Calculated properties

| Compound | Symmetry | Method | Result |
|---|---|---|---|
| V$_{5}$Ti$_{3}$Li$_{4}$O$_{16}$ | P1, No. 1 | r2SCAN+U | NN Li–O separation 1.75 angstrom; NN V–O separation 1.89 angstrom; NN Ti–O separation 1.90 angstrom |
| ordered K$_{0.5}$Li$_{0.5}$AlI$_{4}$ | P-3, No. 147 | r2SCAN+rVV10 | NN Al–I separation 2.54 angstrom; NN Li–I separation 2.97 angstrom; NN K–I separation 4.10 angstrom |
| ordered Cs$_{0.5}$Rb$_{0.5}$FeSe$_{2}$ | C2, No. 5 | r2SCAN+rVV10 | NN Fe–Se separation 2.36 angstrom; NN Rb–Se separation 3.57 angstrom; NN Cs–Se separation 3.60 angstrom |
| Sc$_{10}$Si$_{3}$Sb$_{3}$ | P-62m, No. 189 | r²SCAN | NN Sc–Si separation 2.76 angstrom; shortest Sc–Sc distance 2.80 angstrom; NN Sc–Sb separation 2.81 angstrom |